monoclinic HfO2 in P21/c, S on O's site, on the O site with 3 Hf neighbours at a mean 2.08 Å, net spin 1 μB at charge +5 and 0 μB at charge +4 / hybrid DFT (HSE06) (remark: it has rearranged away from the named sites; one charge is never the lowest (negative U); the same atoms are lower as another defect; an unsure charge correction; the host also self-traps holes; such energies were too low in their lab check) / vertical hole photoionization energy of the defect in charge state +5 1.68 eV